Within r²SCAN+rVV10, an anatase cell of 8 TiO2 units with 1 Dy and 1 Ta occupying Ti positions (lowest in energy of the arrangements tried, cell shape and volume relaxed, space group P1, parent anatase cell axes with a ≤ b) (remark: not checked against measurements; functionals disagree on whether it's polar; the cell is polar, so this may be a frozen ferroelectric's response; includes local shifts around the defects) is found to have an ionic polarization from formal charges of 5.0 μC/cm².